DFT results

WOF4 + CH3CH2OH → WO(CH3CH2O)F3 + HF (gas-phase protonolysis); ωB97X-D3(BJ); Δ‡S at 298 K and 1 bar (singlet PES, referenced to separated reactants): -166.2 J/(mol K); ΔZPE‡ (singlet, relative to separated reactants): -4.5 kJ/mol